First-principles data

| formula | system | method | remark | log10 of the forward rate constant (s⁻¹) from the ZPE-corrected barrier at 125 °C | log10 of the forward rate constant (s⁻¹) from the ZPE-corrected barrier at 400 °C |
|---|---|---|---|---|---|
| Si(001)/SiO<sub>2</sub> interface | Si dangling bond (backed by three Si, a centre of the Pb family) near the interface, 0.9 Å into the Si from interface 1, total charge -1, reaction: Si-H + H in a bond of the channel → bare Si + H2 | HISS + transition-state theory with a kT/h prefactor | one path at one site in one model; the bonds that change differ from those named; the reactants have a lower arrangement; the same calculation in HSE06 missed its lab check | 7.0 | 9.7 |
| an O vacancy near the interface of SiO2 on Si0.5Ge0.5(001) strained to Si | 0.9 Å into the Si0.5Ge0.5 from interface 1, total charge 0, reaction: Si-Si + HF → Si-F + H-Si | r2SCAN + transition-state theory with a kT/h prefactor | one path at one site in one model; the reactants have a lower arrangement; not checked against measurements | 4.4 | 8.1 |
| unsaturated bond on a Si atom bonded to three O atoms, close to the interface of SiO<sub>2</sub> on Si<sub>0.75</sub>Ge<sub>0.25</sub>(110) strained to match Si | 4.3 Å into the amorphous SiO2 from interface 2, total charge 0, reaction: Si-H + HF → Si-F + H2 | r2SCAN+rVV10 + transition-state theory with a kT/h prefactor | one path at one site in one model; not checked against measurements | -5.0 | 2.5 |